DFT results

1. elementary step SiO* + * → O* + Si* on Ru(0001) with 15.7 Si/nm² pre-adsorbed, surface cell area 1.02 nm²: rev-vdW-DF2 (remark: not checked against measurements; the layer is metastable) reaction energy at infinite separation of the adsorbed species 0.27 eV
2. surface reaction SiHOH_ads → OH_ads + SiH_ads over Mo(111): r2SCAN+rVV10//rev-vdW-DF2 (remark: not checked against measurements) reaction energy at infinite separation of the adsorbed species -0.32 eV